Mg2FeTi3N6 (P21/m) by r2SCAN → shear modulus 159 GPa, Young's modulus 386 GPa
Ac3P2S (Immm) by r²SCAN+rVV10 → shear modulus 44 GPa, Young's modulus 109 GPa
InAlSeS (C2/c) by r2SCAN → shear modulus 7 GPa, Young's modulus 19 GPa
LiScU2O4Cl8 (C2/m) by r²SCAN+rVV10 → shear modulus 14 GPa, Young's modulus 35 GPa